Computed values

According to r2SCAN, an O atom (bonded to 1 In and 1 Ga at 1.77 to 1.98 Å) in amorphous InGaZnO4 of low density (4.75 g/cm³) (defect-free, quenched sample 4) (remark: such values missed their lab check; a learned potential made the glass) has a ¹⁷O QCC (C_Q) of -6.13 MHz and a η (EFG) of 0.60.